First-principles data

[LAK ΔSCF on r2SCAN geometries] low-density amorphous structure of InGaZnO4 at 4.75 grams per cubic centimetre, Zn atom (neighbours O at 1.97, 2.03, 2.06 and 2.16 Å; H at 1.71 Å; nearest metal In at 2.99 Å; 1.71 Å from the defect) at interstitial H (charge -1; as H on metal; nearest metals Zn at 1.7 Å, In at 1.8 Å, Zn at 2.9 Å, In at 3.2 Å and Ga at 3.3 Å) (remark: not checked against measurements; a learned potential made the glass; usually not the lowest form at this charge; without the cell's charged background, about 0.2 eV higher per unit of positive charge): core-level Zn 2p binding-energy shift (relative to its element's mean in the defect-free film) = -0.21 eV